orthorhombic Ba₂In₅P₅ (Pnma), (102) surface plane by r²SCAN+rVV10 -> ionization potential 3.6 eV
orthorhombic copper(I) dicyanamide (CuC₂N₃) (Cmcm), (110) surface plane by r²SCAN+rVV10 -> ionization potential 5.7 eV
tetragonal Ga₂SiS (I4̄2d), (110) surface plane by DFT-r2SCAN -> ionization potential 5.3 eV
triclinic La₈Sc₇AlO₂₄ (P1̄), (201) surface plane by DFT-r2SCAN -> ionization potential 6.0 eV
monoclinic C₂HN₇O₆ (P2₁/c), (010) surface plane by r²SCAN+rVV10 -> ionization potential 8.8 eV
orthorhombic MnFe₃O₅ (Cmcm), (130) surface plane by r²SCAN+U+rVV10 -> ionization potential 4.5 eV
rhombohedral ZnGaPS (R3m), (112̄0) surface plane by r²SCAN+rVV10 -> ionization potential 5.9 eV
tetragonal Mg₄CdTe₅ (I4̄), (120) surface plane by r²SCAN+rVV10 -> ionization potential 6.0 eV